First-principles data

reaction SiCl* → Cl* + Si* on Si-terminated C49-TiSi2(021) (axes a < c < b) by RPBE//rev-vdW-DF2 (remark: not checked against measurements) => energy change of the surface reaction, each species adsorbed on its own 0.05 eV
a-HfO₂ (6.7 OH/nm²), reaction C4H12NSi* + H2O → C4H13NOSi + H* at a full inhibitor layer of bis(dimethylamino)dimethylsilane (bound by SiMe2(NMe2)2 + H* → SiC4H12N* + C2H7N; 1.7 per nm²), 1.19 nm² cell by r2SCAN+rVV10 (remark: this method missed its lab check on layers' densities and losses; one patch of a glass that a learned potential made) => reaction energy from the separated reactants to the adsorbed products 0.31 eV, reaction energy to the fully separated products, referenced to the separated reactants 1.00 eV, product desorption energy 0.68 eV
dissociation of adsorbed CH₃OH into adsorbed CH₃O and H on the Co/Si-terminated CoSi₂(110) surface by optB88-vdW//rev-vdW-DF2 (remark: not checked against measurements) => energy change of the surface reaction, each species adsorbed on its own -0.94 eV
the reaction cyclo[CH2CH2CHCHCH]* → CpH* + H* on Mo(321) by optB88-vdW//rev-vdW-DF2 (remark: not checked against measurements) => energy change of the surface reaction, each species adsorbed on its own -0.40 eV
fragmentation of Ir(111)-bound SiHOC(CF₃)(CHC(CF₃)(O)) into SiH and hexafluoroacetylacetonate (hfac) adsorbates, hfac: hexafluoroacetylacetonate by r2SCAN+rVV10//rev-vdW-DF2 (remark: not checked against measurements) => energy change of the surface reaction, each species adsorbed on its own 0.23 eV
reaction Ti(CH3CH(CH3)O)2(NH2)* → Ti(CH3CH(CH3)O)2* + NH2* on N/Ti-terminated TiN(100) by rev-vdW-DF2 (remark: this method puts whole depositions too far uphill) => energy change of the surface reaction, each species adsorbed on its own 1.08 eV
hydroxyl-terminated α-Al₂O₃(0001), 15.3 bridging OH per nm², reaction O-H* + BCl3 → O-BCl2* + HCl (first ligand exchange), 1.37 nm² cell by HSE06-D3(BJ)//r2SCAN+rVV10 (remark: not checked against measurements; other bonds change too) => reaction energy with both reactants and products at infinite separation -0.80 eV, E_rxn with the gaseous product still adsorbed, relative to the separated reactants -1.49 eV, E_des of the gaseous product 0.69 eV
clean W(110) surface, reaction [C6H5N]H* + Hf(MeCp)2Me(OMe) → [C6H5N]Hf(MeCp)2(OMe)* + CH4 (Hf(MeCp)2Me(OMe) = methoxo(methyl)bis(methylcyclopentadienyl)hafnium) at a full inhibitor layer of aniline (bound by aniline → C6H6N* + ½ H2; 2.0 per nm²), 1.48 nm² cell by optB88-vdW//r2SCAN+rVV10 (remark: not checked against measurements) => reaction energy from the separated reactants to the adsorbed products -2.10 eV, reaction energy to the fully separated products, referenced to the separated reactants -1.80 eV